Computed values

gallium(III) arsenide [F-43m], periodically ordered alloy containing 1 Al_Ga per 4 Ga lattice sites, charge-neutral Ga3AlAs4 cell with P-43m symmetry, under [111] uniaxial tensile stress, remaining stresses zero; r²SCAN; transverse strain (perpendicular to the load and to [1-10], at 15% tensile strain): -1.4 %; transverse strain (perpendicular to the load and to [1-10], at 16.2% tensile strain): -1.5 %; transverse strain (perpendicular to the load and to [1-10], at 16.9% tensile strain): -1.4 %; transverse strain (perpendicular to the load and to [1-10], at 17.5% tensile strain): -1.4 %
initially clean amorphous InGaZnO4 with 6.9 adsorbed H atoms per nm², A = 1.16 nm² per surface cell; r2SCAN+rVV10 (remark: a rebuilt layer, which a real surface needn't reach; one patch of a glass that a learned potential made); mean Bader charge before the modification (surface Ga bonded to 1 H of the added atoms): 1.93 e; mean Bader charge after the modification (surface Ga bonded to 1 H of the added atoms): 1.67 e; mean length of the intact back bonds to O before the modification (surface Ga bonded to 1 H of the added atoms): 1.880 Å; mean length of the intact back bonds to O after the modification (surface Ga bonded to 1 H of the added atoms): 1.883 Å
niobium disilicide [P6222], freestanding (0001) thin film (t = 0.44 nm), 2 monolayers; r²SCAN (remark: not checked against measurements); excess energy over the bulk crystal (0 K): 0.924 eV/atom; excess energy per nominal surface area (0 K): 2.22 J/m²
ruthenium adatom on the Al termination of CsCl-type RuAl(111), ideal surface with the energetically preferred termination; RPBE (remark: not checked against measurements; this ideal face wouldn't be stable in equilibrium; uses lower magnetic states in which it wasn't relaxed); effective formation energy (against the bulk, stoichiometric crystal at 300 °C): 0.24 eV
gas-phase reaction PH2(OiPr) → PH + iPrOH; CCSD(T)//PBE0-D3(BJ) (remark: not checked against measurements; the products need a change of spin); activation enthalpy at 298 K (one step): 261.2 kJ/mol
CaPd2P2 [I4/mmm]; GGA-PBEsol (remark: not checked against measurements); squared Drude plasma energy (along a): 20.0 eV²; squared Drude plasma energy (along c): 37.5 eV²
Ru substitutional at the Pt site of freestanding single-layer 1T-PtS2; HSE (remark: such sites, shapes and spins missed their lab check); net spin moment (charge +1): 3 μB; distance from the Ru atom to its nearest neighbour, S (charge +1): 2.34 Å; Bader charge of the Ru atom (charge +1): 1.06 e; net spin moment (charge 0): 2 μB; distance from the Ru atom to its nearest neighbour, S (charge 0): 2.38 Å; Bader charge of the Ru atom (charge 0): 1.03 e
one H sitting in an O vacancy of amorphous In-Ga oxide having In:Ga = 3:1, E_F = E_C, with ½O2 and ½H2 as reference states; r²SCAN (remark: a learned potential made the glass; not checked against measurements; some of its traps are shallow in r2SCAN, and may ionise in a larger cell); standard deviation over sites of the formation energy (charge -1): 0.46 eV
a-Ta2O5 (4.7 OH/nm²), reaction OH* + Hacac → acac* + H2O (Hacac = acetylacetone (enol)), slab cell with a surface area of 1.27 nm²; ωB97M-V//r2SCAN+rVV10 (remark: not checked against measurements; one patch of a glass that a learned potential made; the slab has a lower form); reaction energy (from the separated reactants to the adsorbed products): -1.14 eV; reaction energy (from the separated reactants to the separated products): -0.95 eV; desorption energy of the gaseous product: 0.19 eV
gaseous InPhCl2, name: dichloro(phenyl)indium; ωB97X-D3(BJ); Hirshfeld charge on the In atom: 0.62 e; Hirshfeld charge on the phenyl ligand: -0.07 e; Hirshfeld charge on each Cl atom: -0.27 e
a-SiO2 with 4.1 OH/nm², reaction O-SiH(NMe2)2* → O-SiH2(NMe2)* + MeN=CH2 (β-hydride elimination; following O-H* + SiH(NMe2)3 → O-SiH(NMe2)2* + HNMe2; the grafted Si is bonded to one O of the surface), lateral cell area of 1.45 nm²; transition-state theory on r2SCAN+rVV10 (remark: not checked against measurements; one patch of a glass that a learned potential made); log10 of the rate constant of crossing the barrier in s⁻¹ (100 °C): -28.4; log10 of the rate constant of crossing the barrier in s⁻¹ (200 °C): -19.9; log10 of the rate constant of crossing the barrier in s⁻¹ (300 °C): -14.3; log10 of the rate constant of crossing the barrier in s⁻¹ (400 °C): -10.4
H loss from CH2NH2* to give CHNH2* and H* on the Si-terminated (210) facet of HfSi (axis convention b < c < a); RPBE//rev-vdW-DF2; activation barrier from the adsorbed reactant: 0.88 eV
gaseous SiH2(thf), thf: tetrahydrofuran; PBE0-D3(BJ); shortest Si-H distance (centre to ligand): 1.525 Å; longest Si-H distance (centre to ligand): 1.535 Å; Si-O distance (centre to ligand): 1.956 Å; intrinsic atomic orbital charge on the central Si: 0.07 e; Bader charge on the central Si: 1.40 e
Nb7B6C3 [Cmmm], structure optimized with r2SCAN, axes chosen so that b > c > a; r2SCAN + Boltzmann transport with a constant mean free path (remark: this method missed its lab check; so anisotropic that a polycrystal's value can lie far from the mean); apparent carrier density from the size of the mean Hall coefficient at 295 K: 1.18 ×10²² cm⁻³; Hall mobility at 295 K per nm of mean free path: 2.14 cm²/(V s)
decomposition of surface-bound CHCHCHC(CH)CHC to surface-bound CCHCHC(CH)CHC and hydrogen adatom on Ru(0001); rev-vdW-DF2 (remark: this method missed its lab check); activation barrier from the adsorbed reactant: 0.25 eV
ordered In0.125Al0.875N [Cm], W_{In} defect, ordered alloy; HSE; distance from the W atom to its nearest neighbour, N (charge +3): 1.86 Å; displacement of the W atom from the lattice site (charge +3): 0.04 Å; distance from the W atom to its nearest neighbour, N (charge +2): 1.90 Å; displacement of the W atom from the lattice site (charge +2): 0.06 Å; distance from the W atom to its nearest neighbour, N (charge +1): 1.96 Å; displacement of the W atom from the lattice site (charge +1): 0.14 Å